First-principles data

With B3LYP-D4/C-PCM, we obtain for Si–Si bond cleavage in SiF$_{3}$-SiH$_{3}$ (a cluster model of silicon) via acid hydrolysis with aqueous H$_{3}$O⁺ (3 extra explicit H2O, [etchant] = 1 M, associative pathway) (remark: this method missed its lab check; probably too high, as the hydronium must stay beside the bond) a rise in G at 25 °C evaluated between the same two points as the ωB97M-V barrier of 183.2 kJ mol⁻¹. With B3LYP-D4/C-PCM, we obtain for acid hydrolysis of the Si–N bond in the silicon nitride cluster model Si(NH$_{2}$)$_{2}$(OH)-NHSiH$_{3}$ by H$_{3}$O⁺ in aqueous solution (6 extra explicit H2O, [etchant] = 1 M, associative pathway) (remark: this method missed its lab check; probably overstates the barrier, as another protonated group would leave first; ωB97M-V's Si-N barriers are far below those from measured etch rates) a rise in G at 25 °C evaluated between the same two points as the ωB97M-V barrier of 54.9 kJ mol⁻¹. Calculations on HF$_{2}$⁻-mediated Hf–O bond scission in the HfO$_{2}$ model cluster Hf(OH)$_{3}$-OHf(OH)$_{3}$ in water (3 additional explicit H₂O, etchant at 1 mol L⁻¹, path starting with binding of the new group at the metal center) with B3LYP-D4/C-PCM (remark: this method missed its lab check; the metal has fewer neighbors than in many solids, so may react far more easily than its film; the metal may hold too few waters; ωB97M-V's barriers on metals are below measured ones; forms with a further bridge, which can be much lower, were left out) yield a rise in G at 25 °C evaluated between the same two points as the ωB97M-V barrier of 52.8 kJ mol⁻¹. Calculations on Si–Ge bond cleavage in Si(SiH$_{3}$)$_{2}$(OH)-GeH$_{3}$ (a cluster model of SiGe) by F⁻ in aqueous solution (3 extra explicit H2O, [etchant] = 1 M, associative pathway) with B3LYP-D4/C-PCM (remark: this method missed its lab check; a lower path may exist; ωB97M-V's barriers for Ge and SiGe are far above those from measured etch rates) yield a rise in G at 25 °C evaluated between the same two points as the ωB97M-V barrier of 59.4 kJ mol⁻¹. Calculations on the gallium silicate wet-etch step in which aqueous HF$_{2}$⁻ cleaves the Ga–O bond of the model cluster [Ga(OH)$_{3}$-OSi(OH)$_{3}$]⁻ (3 additional explicit H₂O, etchant at 1 mol L⁻¹, path starting with binding of the new group at the metal center) with B3LYP-D4/C-PCM (remark: this method missed its lab check; continuum solvation is poor at so high a charge; the metal has fewer neighbors than in many solids, so may react far more easily than its film; the metal may hold too few waters; ωB97M-V's barriers on metals are below measured ones; forms with a further bridge, which can be much lower, were left out) yield a rise in G at 25 °C evaluated between the same two points as the ωB97M-V barrier of 40.9 kJ mol⁻¹. Calculations on aqueous-phase scission of the tungsten–oxygen bond in WO$_{2}$(OH)-OWO$_{2}$OH (a molecular model for WO$_{3}$) by NH$_{3}$ (3 additional explicit H₂O, etchant at 1 mol L⁻¹, path starting with binding of the new group at the metal center) with B3LYP-D4/C-PCM (remark: this method missed its lab check; the metal has fewer neighbors than in many solids, so may react far more easily than its film; the metal may hold too few waters; ωB97M-V's barriers on metals are below measured ones; forms with a further bridge, which can be much lower, were left out) yield a rise in G at 25 °C evaluated between the same two points as the ωB97M-V barrier of 69.1 kJ mol⁻¹. Calculations on the aqueous cleavage of the Si-N bond of Si(OH)3-NHSiH3 (a cluster model of silicon nitride) by acid hydrolysis with H3O⁺ (4 further explicit waters, etchant at 1 mol/L, associative path) with B3LYP-D4/C-PCM (remark: this method missed its lab check; ωB97M-V's Si-N barriers are far below those from measured etch rates) yield a rise in G at 25 °C evaluated between the same two points as the ωB97M-V barrier of 41.8 kJ mol⁻¹. Calculations on the aqueous cleavage of the Si-O bond of SiF3-OSO2OH (a cluster model of SiO2 in sulfuric acid) by water (helped by H3PO4) (3 extra explicit H2O, [etchant] = 1 M, associative pathway) with B3LYP-D4/C-PCM (remark: this method missed its lab check; a lower path may exist) yield a rise in G at 25 °C evaluated between the same two points as the ωB97M-V barrier of 26.2 kJ mol⁻¹. Calculations on Y–O bond cleavage in Y(OH)F(H$_{2}$O)-OY(OH)$_{2}$(H$_{2}$O) (a cluster model of Y$_{2}$O$_{3}$) by F⁻ in aqueous solution (3 additional explicit H₂O, etchant at 1 mol L⁻¹, path starting with binding of the new group at the metal center) with B3LYP-D4/C-PCM (remark: this method missed its lab check; rough, as its top isn't a saddle; the metal has fewer neighbors than in many solids, so may react far more easily than its film; the metal may hold too few waters; ωB97M-V's barriers on metals are below measured ones; forms with a further bridge, which can be much lower, were left out) yield a rise in G at 25 °C evaluated between the same two points as the ωB97M-V barrier of 32.5 kJ mol⁻¹. Calculations on the aqueous oxidation of the Ge-Ge bond of Ge(GeH3)2(OH)-GeH3 (a cluster model of germanium) by H2O2 with HCl (3 further explicit waters, etchant at 1 mol/L, its parts already together, one-step oxidation) with B3LYP-D4/C-PCM (remark: this method missed its lab check; ωB97M-V's barriers for Ge and SiGe are far above those from measured etch rates) yield a rise in G at 25 °C evaluated between the same two points as the ωB97M-V barrier of 118.9 kJ mol⁻¹. With B3LYP-D4/C-PCM, we obtain for the cleavage of the Si–Si bond in the Si cluster model SiF$_{3}$-SiH(SiH$_{3}$)$_{2}$ by aqueous OH⁻ (3 extra explicit H2O, [etchant] = 1 M, associative pathway) (remark: this method missed its lab check) a rise in G at 25 °C evaluated between the same two points as the ωB97M-V barrier of 59.4 kJ mol⁻¹. Calculations on the aqueous oxidation of the Ge-Si bond of Ge(OH)3-SiH3 (a cluster model of SiGe) by H2O2 with HCl (3 further explicit waters, etchant at 1 mol/L, its parts already together, multistep oxidation) with B3LYP-D4/C-PCM (remark: this method missed its lab check; ωB97M-V's barriers for Ge and SiGe are far above those from measured etch rates) yield a rise in G at 25 °C evaluated between the same two points as the ωB97M-V barrier of 74.6 kJ mol⁻¹. With B3LYP-D4/C-PCM, we obtain for Al-O scission by HO$_{2}$⁻(aq) (no O-O scission in the anion, Al$_{2}$O$_{3}$ modeled as the cluster Al(OH)$_{2}$(H$_{2}$O)-OAl(OH)$_{2}$(H$_{2}$O)) (3 additional explicit H₂O, etchant at 1 mol L⁻¹, path starting with binding of the new group at the metal center) (remark: this method missed its lab check; the metal has fewer neighbors than in many solids, so may react far more easily than its film; the metal may hold too few waters; ωB97M-V's barriers on metals are below measured ones; forms with a further bridge, which can be much lower, were left out) a rise in G at 25 °C evaluated between the same two points as the ωB97M-V barrier of 44.4 kJ mol⁻¹. With B3LYP-D4/C-PCM, we obtain for the aqueous cleavage of the Si-O bond of Si(OH)3-OPO(OH)2 (a cluster model of phosphosilicate glass) by two HF (with 3 extra water molecules treated explicitly, 1 mol L⁻¹ preassembled etchant, via an associative pathway) (remark: this method missed its lab check) a rise in G at 25 °C evaluated between the same two points as the ωB97M-V barrier of 39.6 kJ mol⁻¹. With B3LYP-D4/C-PCM, we obtain for Si–N bond cleavage in the silicon nitride cluster model Si(NH$_{2}$)$_{3}$-NHSiH$_{3}$ by HF with H$_{3}$PO$_{4}$ in aqueous solution (with 3 extra water molecules treated explicitly, 1 mol L⁻¹ preassembled etchant, via an associative pathway) (remark: this method missed its lab check; probably overstates the barrier, as another protonated group would leave first; a deeper minimum may come first, from which it would be higher; ωB97M-V's Si-N barriers are far below those from measured etch rates) a rise in G at 25 °C evaluated between the same two points as the ωB97M-V barrier of 41.5 kJ mol⁻¹. With B3LYP-D4/C-PCM, we obtain for the aqueous hydrolysis by water of the Zr-O bond in the zirconium silicate cluster model Zr(OSiH$_{3}$)$_{2}$(OH)-OSiH$_{3}$ (microsolvated by 3 additional waters, hydrolysis in pure water) (remark: this method missed its lab check; the metal has fewer neighbors than in many solids, so may react far more easily than its film; the metal may hold too few waters; ωB97M-V's barriers on metals are below measured ones; forms with a further bridge, which can be much lower, were left out) a rise in G at 25 °C evaluated between the same two points as the ωB97M-V barrier of 50.6 kJ mol⁻¹. With B3LYP-D4/C-PCM, we obtain for HF$_{2}$⁻-mediated Hf–O bond scission in the HfO$_{2}$ model cluster Hf(OH)F$_{2}$-OHf(OH)$_{3}$ in water (3 additional explicit H₂O, etchant at 1 mol L⁻¹, path starting with binding of the new group at the metal center) (remark: this method missed its lab check; the metal has fewer neighbors than in many solids, so may react far more easily than its film; the metal may hold too few waters; ωB97M-V's barriers on metals are below measured ones; forms with a further bridge, which can be much lower, were left out) a rise in G at 25 °C evaluated between the same two points as the ωB97M-V barrier of 66.3 kJ mol⁻¹. Calculations on Sn-O bond scission in Sn(OH)$_{3}$-OSi(OH)$_{3}$ (Sn silicate cluster model) by aqueous HF in the presence of H$_{3}$O⁺ (with 3 extra waters treated explicitly, 1 mol L⁻¹ preassembled etchant, metal first coordinates the incoming group) with B3LYP-D4/C-PCM (remark: this method missed its lab check; the metal has fewer neighbors than in many solids, so may react far more easily than its film; the metal may hold too few waters; ωB97M-V's barriers on metals are below measured ones; forms with a further bridge, which can be much lower, were left out) yield a rise in G at 25 °C evaluated between the same two points as the ωB97M-V barrier of 66.3 kJ mol⁻¹. With B3LYP-D4/C-PCM, we obtain for the aqueous cleavage of the Si-Si bond of SiH-Si at a corner of a ten-atom cage cut from silicon and capped with H, as on a (111) face (a cluster model of silicon) by OH⁻ with N(CH3)4⁺ (3 further explicit waters, etchant at 1 mol/L, its parts already together, associative path) (remark: this method missed its lab check) a rise in G at 25 °C evaluated between the same two points as the ωB97M-V barrier of 64.7 kJ mol⁻¹. With B3LYP-D4/C-PCM, we obtain for scission of the Ge–O linkage in Ge(GeH$_{3}$)(OH)$_{2}$–OGeH$_{3}$ (cluster representing the native oxide on Ge) by HF in water (3 extra explicit H2O, [etchant] = 1 M, associative pathway) (remark: this method missed its lab check) a rise in G at 25 °C evaluated between the same two points as the ωB97M-V barrier of 54.4 kJ mol⁻¹. Calculations on the aqueous cleavage of the Si-Si bond of SiF3-SiH2PH2 (a cluster model of phosphorus-doped silicon) by HF2⁻ (3 further explicit waters, etchant at 1 mol/L, associative path) with B3LYP-D4/C-PCM (remark: this method missed its lab check) yield a rise in G at 25 °C evaluated between the same two points as the ωB97M-V barrier of 73.1 kJ mol⁻¹. With B3LYP-D4/C-PCM, we obtain for the aqueous cleavage of the Si-O bond of SiH(SiH3)2-OH (a cluster model of silicon) by acid hydrolysis with H3O⁺ (3 extra explicit H2O, [etchant] = 1 M, associative pathway) (remark: this method missed its lab check; probably too high, as the hydronium must stay beside the bond) a rise in G at 25 °C evaluated between the same two points as the ωB97M-V barrier of 58.2 kJ mol⁻¹. Calculations on Si-C bond rupture in the SiF$_{3}$-CH$_{2}$NH$_{2}$ model cluster by acid hydrolysis with H$_{3}$O⁺(aq), representing a pristine or plasma-processed low-k film (3 extra explicit H2O, [etchant] = 1 M, associative pathway) with B3LYP-D4/C-PCM (remark: this method missed its lab check) yield a rise in G at 25 °C evaluated between the same two points as the ωB97M-V barrier of 146.9 kJ mol⁻¹. Calculations on the attack of OH⁻ in water that breaks the Si-Si bond (SiH$_{2}$-SiH$_{2}$) of cyclic SiH$_{2}$(SiH$_{2}$)$_{4}$ (an a-Si cluster model) (3 extra explicit H2O, [etchant] = 1 M, associative pathway) with B3LYP-D4/C-PCM (remark: this method missed its lab check) yield a rise in G at 25 °C evaluated between the same two points as the ωB97M-V barrier of 79.3 kJ mol⁻¹. Calculations on the aqueous oxidation of the Si-C bond in Si(OSiH$_{3}$)$_{2}$(OH)-CH$_{3}$, a cluster model of a low-k organosilicate, by H$_{2}$O$_{2}$ with F⁻ (stepwise oxidation mechanism, with 3 additional explicit waters, etchant as a preformed complex at 1 M) with B3LYP-D4/C-PCM (remark: this method missed its lab check) yield a rise in G at 25 °C evaluated between the same two points as the ωB97M-V barrier of 146.5 kJ mol⁻¹. Calculations on the aqueous cleavage of the Sn-O bond of Sn(CH3)(OH)2-OSn(OH)2CH3 (a cluster model of a tin-oxo resist) by acetic acid (3 additional explicit H₂O, etchant at 1 mol L⁻¹, path starting with binding of the new group at the metal center) with B3LYP-D4/C-PCM (remark: this method missed its lab check; rough, as its top isn't a saddle; the metal has fewer neighbors than in many solids, so may react far more easily than its film; the metal may hold too few waters; ωB97M-V's barriers on metals are below measured ones; forms with a further bridge, which can be much lower, were left out) yield a rise in G at 25 °C evaluated between the same two points as the ωB97M-V barrier of 39.6 kJ mol⁻¹. Calculations on the aqueous oxidation of the Si-Si bond of SiH$_{2}$F-SiH$_{3}$ (a silicon cluster model) by peracetic acid with HF (stepwise oxidation mechanism, with 3 additional explicit waters, etchant as a preformed complex at 1 M) with B3LYP-D4/C-PCM (remark: this method missed its lab check) yield a rise in G at 25 °C evaluated between the same two points as the ωB97M-V barrier of 58.5 kJ mol⁻¹. With B3LYP-D4/C-PCM, we obtain for neutral hydrolysis of the Ti–N bond of Ti(OH)$_{3}$-NHTi(OH)$_{3}$ (a model cluster for the oxidized titanium nitride surface) in water (microsolvated by 3 additional waters, hydrolysis in pure water) (remark: this method missed its lab check; the metal has fewer neighbors than in many solids, so may react far more easily than its film; the metal may hold too few waters; ωB97M-V's barriers on metals are below measured ones; forms with a further bridge, which can be much lower, were left out) a rise in G at 25 °C evaluated between the same two points as the ωB97M-V barrier of 27.8 kJ mol⁻¹. With B3LYP-D4/C-PCM, we obtain for SiF$_{3}$-SiF$_{3}$ + F⁻ in water, Si-Si bond cleavage (cluster model of silicon) (3 extra explicit H2O, [etchant] = 1 M, associative pathway) (remark: this method missed its lab check) a rise in G at 25 °C evaluated between the same two points as the ωB97M-V barrier of 46.5 kJ mol⁻¹. Calculations on the aqueous cleavage of the Si-O bond of Si-OH at a bridgehead of the cage Si(OSiH2O)3SiH (a cluster model of SiO2) by acid hydrolysis with H3O⁺ (3 extra explicit H2O, [etchant] = 1 M, associative pathway) with B3LYP-D4/C-PCM (remark: this method missed its lab check; probably too high, as the hydronium must stay beside the bond) yield a rise in G at 25 °C evaluated between the same two points as the ωB97M-V barrier of 90.5 kJ mol⁻¹. With B3LYP-D4/C-PCM, we obtain for the aqueous cleavage of the Mo-O bond of MoO2(OH)-OMoO2OH (a cluster model of MoO3) by NH3 (3 further explicit waters, etchant at 1 mol/L, a path on which the metal first binds the new group) (remark: this method missed its lab check; B3LYP-D4 and ωB97M-V disagree, so the saddle may be misplaced; the metal has fewer neighbors than in many solids, so may react far more easily than its film; the metal may hold too few waters; ωB97M-V's barriers on metals are below measured ones; forms with a further bridge, which can be much lower, were left out) a rise in G at 25 °C evaluated between the same two points as the ωB97M-V barrier of 99.8 kJ mol⁻¹. Calculations on the aqueous cleavage of the Si-As bond of SiF3-AsH2 (a cluster model of arsenic-doped silicon) by F⁻ (3 extra explicit H2O, [etchant] = 1 M, associative pathway) with B3LYP-D4/C-PCM (remark: this method missed its lab check) yield a rise in G at 25 °C evaluated between the same two points as the ωB97M-V barrier of 69.5 kJ mol⁻¹.